I-covered (5.1 per nm²) rearranged C54-TiSi2(001), starting from the bare surface, 1.57 nm² cell by r2SCAN+rVV10 (remark: a rebuilt layer, which a real surface needn't reach; from a provisional projection) → I-Ti ICOHP (avg.), added I attached to 1 Ti -3.57 eV, average I–Ti ICOBI of added I atoms coordinated to 1 Ti 0.87